Calculations on MgSnSi2O6 (R3, rhombohedral) with HSE06+D3 yield a lattice constant a of 4.721 Å, a lattice constant c of 20.39 Å, a density of 3.736 g/cm³, a mean distance to the nearest neighbour of 1.817 Å and a mean spacing of the layers of 6.798 Å.
Calculations on PdAuIn2 (P4/mmm) with PBEsol yield a lowest optical phonon at the zone centre (negative if imaginary) of 58.85 cm⁻¹.
With SCAN+rVV10, we obtain for a neutral O vacancy (site 4 of 4) in WTi2IrO8 (Cmm2) (24-atom cell) a density of states within about 0.4 eV of the Fermi level of 0.127 states/eV per atom.
Calculations on the point defect Zr(Nb) in ordered CrTa0.5Nb0.5C2 (R-3m, rhombohedral) (sublattice concentration 1/4) with HSE06 yield a density of states within about 0.4 eV of the Fermi level of 0.184 states/eV per atom, a spin polarisation near the Fermi level of 35.37 % and a largest spin moment on one atom of 2.530 μB.
With PBEsol, we obtain for the (010) surface of TiPtGe2 (Pmc21) (12.9 Å film) a surface energy of 1.54 J/m².
With PBEsol, we obtain for a slab model of the (100) surface of PdCu8 (≈12-Å-thick layer, film plane {110} in the underlying cubic frame) a work function of 4.58 eV.
With r²SCAN, we obtain for Th3NpO4Se4 (I4mm, tetragonal) (remark: doubtful: it includes the strain energy of another functional's geometry) an energy of formation of -3.09 eV per atom.
Calculations on a vanadium-for-Mo substitution in MoNiP (Pnma, orthorhombic) (sublattice concentration 1/8) with PBEsol+DMFT yield a largest lasting moment of a d shell in the paramagnet of 0.743 μB and a largest instantaneous moment of a d shell of 2.011 μB.
With r²SCAN, we obtain for CaCrF5 (C2/c) a largest spin moment on one atom of 2.840 μB.
With rev-vdW-DF2, we obtain for a neutral Ni-on-Ge antisite in La2Ni2GeSi (P4mm) (24-atom cell, from the pure elements) (remark: doubtful: it includes the strain energy of another functional's geometry) a defect formation energy of 1.60 eV.
Calculations on Rb substituting for Ba (site 1 of 2) in Ba2WO5 (Pnma) (1 in 8) with r²SCAN yield a net spin moment of the cell of 1 μB and a largest spin moment on one atom of 0.233 μB.
Calculations on the point defect P(O) (next to 2 Ta) in Ba2TaRuO6 (P4/mmm, tetragonal) (sublattice concentration 1/24) with LDA yield a density of states within about 0.4 eV of the Fermi level of 0.388 states/eV per atom, a spin polarisation near the Fermi level of -7.37 %, a net spin moment of the cell of 1.636 μB and a largest spin moment on one atom of 0.289 μB.